Q: What does r²SCAN give for Sc$_3$Ru$_2$ in #123?
A: The θ$_{CW}$ is 305 K.

Q: What does r²SCAN give for Au$_3$GeBi$_2$ in #44?
A: The principal component of the electric field gradient at the germanium site is -0.91 ×10²¹ V/m².

Task: estimate the r2SCAN + spin-orbit coupling result for FeMoTe2 in P3m1.
Answer: orbital moment of Fe with magnetisation in the [0.50 1 0.05] direction 0.069 Bohr magnetons and orbital moment of Mo with magnetisation in the [0.50 1 0.05] direction 0.001 Bohr magnetons

Task: estimate the r²SCAN result for Ca$_2$IrPt$_3$Al$_4$ in #115.
Answer: size of the Ir NMR quadrupolar coupling C$_Q$ 358 MHz and highest nuclear quadrupole resonance frequency of iridium 179 MHz

Q: What does r2SCAN+U give for EuAg in #62?
A: The average europium spin moment with its induced spin polarisation included is 7.38 Bohr magnetons.

Q: What does r²SCAN give for a neutral Sc vacancy in delafossite CuScO2 in R-3m (Sc-rich) (remark: ends as Cu on Sc's site, 4.7 Å from a vacancy of Cu)?
A: The formation energy is 9.40 eV.

Task: estimate the r2SCAN + spin-orbit coupling result for CrIr$_3$ in #194.
Answer: orbital moment per Ir atom (M ∥ c) 0.069 Bohr magnetons and local orbital moment on Ir for spin quantisation along the a axis 0.078 Bohr magnetons

Q: What does r2SCAN + spin-orbit coupling give for Zr$_2$MnGa$_8$ in #123?
A: The orbital moment per Mn atom (M ∥ c) is 0.018 Bohr magnetons, the local orbital moment on Zr for spin quantisation along the a axis is 0.005 Bohr magnetons and the local orbital moment on Mn for spin quantisation along the a axis is 0.028 Bohr magnetons.

Q: What does HSE give for Pd vacancy in Pd3P2S8 in P-3m1?
A: The trap level E$_t$ − E$_v$ (0/+) is 0.09 eV, the trap depth E$_c$ − E$_t$ (0/+) is 2.50 eV, the trap level E$_t$ − E$_v$ (-/0) is 1.19 eV and the trap depth E$_c$ − E$_t$ (-/0) is 1.41 eV.

Task: estimate the r2SCAN+rVV10 with HSE06 band edges result for TiAlN$_2$(001) (P4/mmm) [rock salt (100)] deposited on Pb$_2$ZrTiO$_6$(110) (I4mm) [perovskite (100)] (remark: this method failed a lab check: a barrier's change between two metals on one substrate).
Answer: n-type Schottky barrier 0.30 eV

Q: What does r²SCAN give for Sc$_{11}$Ir$_4$ in #225?
A: The position of the lowest plasmon resonance is 12.59 eV.

Task: estimate the HSE06 + spin-orbit coupling result for the Ga$_{0.8125}$In$_{0.1875}$N–GaN heterointerface, pseudomorphic on GaN(0001) (remark: this method failed a lab check: barrier for holes).
Answer: valence band offset E$_v$(Ga0.8125In0.1875N) − E$_v$(GaN) 0.195 eV

Q: What does r2SCAN with HSE06 band edges give for Nb on Hf's site in Hf2ON2 in P1 (site 1a at 0.0 0.51 0.5) (remark: further charges may be stable)?
A: The luminescence band width at room temperature for capture of a hole by the defect with charge 0 is 0.48 eV.

Q: What does r2SCAN + spin-orbit coupling give for FeRh$_5$In$_4$ in #123?
A: The magnetocrystalline anisotropy constant is 0.17 MJ/m³ and the E$_{MAE}$ is 0.16 meV per magnetic atom.

Q: What does r2SCAN + spin-orbit coupling give for V$_5$MnRu$_2$ in #139?
A: The magnetocrystalline anisotropy constant is -0.13 MJ/m³ and the E$_{MAE}$ is -0.014 meV per magnetic atom.

Q: What does r2SCAN with HSE06 band edges give for O vacancy in MgCd2ZnO4 in Imma (site 8i at 0.23 0.25 0.49, in the growth that favours it most) (remark: further charges may be stable)?
A: The ΔH$_f$ (E$_F$ = E$_{VBM}$ + E$_g$/2) is -0.53 eV.

Q: What does r²SCAN give for Y(CH$_3$ON)$_2$(HCO$_2$)$_3$ in #5?
A: The rms displacement of Y along the a axis at 298 K is 0.085 Å, the Y rms displacement from equilibrium along b, ⟨u_b²⟩^(1/2), at 298 K is 0.101 Å, the square root of the c-axis mean-square displacement (MSD) of Y at 298 K is 0.096 Å, the rms displacement of C along the a axis at 298 K is 0.146 Å, the C rms displacement from equilibrium along b, ⟨u_b²⟩^(1/2), at 298 K is 0.146 Å and the square root of the c-axis mean-square displacement (MSD) of C at 298 K is 0.135 Å.

Q: What does r2SCAN+rVV10 shifted to the HSE06 gap give for C$_{10}$H$_{12}$N$_2$O$_2$ in #2?
A: The Abbe coefficient is 11.

Task: estimate the r²SCAN result for MgIrGa$_5$ in #123.
Answer: size of the Ir NMR quadrupolar coupling C$_Q$ 204 MHz and highest nuclear quadrupole resonance frequency of iridium 102 MHz

Task: estimate the r²SCAN result for a-Ti$_{0.9}$Si$_{0.1}$O$_2$ on top of GaN (remark: a learned potential made the glass).
Answer: insulator density 2.977 g/cm^3 and relative permittivity of the insulating film at optical frequencies 4.015

Q: What does r2SCAN+U give for PrCu3Fe4O12 in Im-3 (at 300 K)?
A: The phonon frequency below which 50% of the heat is carried for a grain size of 100 nm is 92 cm-1 and the phonon frequency below which 90% of the heat is carried for a grain size of 100 nm is 247 cm-1.

Q: What does r²SCAN give for Na$_3$SbO$_3$ in #217 (300 K)?
A: The median v$_g$ of heat-carrying phonons is 2.7 km/s.

Q: What does r2SCAN + spin-orbit coupling give for electrons in the conduction band of BiInS$_2$ in #15 (remark: The undoped crystal's own electrons and holes change the coefficient by 10 μV/K or more up to 10²¹ per cm³ at 300 K, up to 10²¹ at 600 K and up to 10²¹ at 900 K, and the second set's often at heavier doping and lower temperature too. Those values hang on the overlap, and on giving electrons and holes the same relaxation time. r2SCAN can close a real gap. HSE06 gives these bands no gap)?
A: The Seebeck coefficient α for a doping density of 1e+21/cm³ at 900 K is 0 μV/K.

Q: What does r2SCAN+U give for EuIn$_2$Se$_2$S$_2$ in #66?
A: The θ$_{CW}$ is -5.7 K.

Q: What does r2SCAN + spin-orbit coupling give for CrNi$_2$Cu in #123?
A: The orbital moment per Cr atom (M ∥ c) is -0.007 Bohr magnetons and the local orbital moment on Cr for spin quantisation along the a axis is 0.005 Bohr magnetons.

Q: What does r2SCAN+rVV10 give for the Mössbauer signal from 193Ir nuclei in InIrSe$_3$ in #148?
A: The quadrupolar splitting for Ir is 1.32 mm/s, the principal component of the electric field gradient at the iridium site is 8.57 ×10²¹ V/m² and the Ir quadrupolar asymmetry parameter η$_Q$ is 0.00.

Task: estimate the r²SCAN result for the 197Au Mössbauer spectrum of NbVAu in P-1.
Answer: quadrupolar splitting for Au 1.61 mm/s, principal component of the electric field gradient at the gold site 13.6 ×10²¹ V/m² and Au quadrupolar asymmetry parameter η$_Q$ 0.86

Task: estimate the r²SCAN result for Ca$_2$IrPt$_3$Sn$_4$ in #115.
Answer: size of the Ir NMR quadrupolar coupling C$_Q$ 86.3 MHz and highest nuclear quadrupole resonance frequency of iridium 43.2 MHz

Q: What does r2SCAN + spin-orbit coupling give for barium monoferrite (BaFe$_2$S$_4$)?
A: The magnetocrystalline anisotropy constant is -0.11 MJ/m³ and the E$_{MAE}$ is -0.057 meV per magnetic atom.

Q: What does HSE06 with a spin-orbit shift give for Bi$_2$Te$_2$Se/MoS$_2$ bilayer?
A: The calculated bandgap of MoS$_2$ is 2.074 eV and the calculated bandgap of Bi$_2$Te$_2$Se is 0.506 eV.

Q: What does r²SCAN give for the Mössbauer signal from 193Ir nuclei in HfNiIrZn in #119?
A: The quadrupolar splitting for Ir is 0.47 mm/s, the principal component of the electric field gradient at the iridium site is 3.05 ×10²¹ V/m² and the Ir quadrupolar asymmetry parameter η$_Q$ is 0.00.

Q: What does r2SCAN with HSE06 band edges give for the Li$_{Hg}$ defect in Mg$_3$HgO$_4$ in #65 (at the chemical potentials of the host's decomposition phases) (remark: further charges may be stable; Its formation energy is below zero at every Fermi level, so either the crystal takes up this defect in bulk, or a competing phase that would limit it isn't listed)?
A: The ΔH$_f$ (E$_F$ = E$_{VBM}$ + E$_g$/2) is -0.63 eV.